First-principles data

crystal  case  theory  integrated spin density summed over all As sites [electrons]  integrated spin density summed over all Ga sites [electrons]  integrated spin density summed over all N sites [electrons]  integrated spin density summed over all Zn sites [electrons]
gallium(III) nitride  defect pair of an As-on-N substitution and a Zn-on-Ga substitution, spin-1/2 center with charge 0, near-Cs symmetry  PBEsol on HSE06 geometries  0.39  0.07  0.44  0.10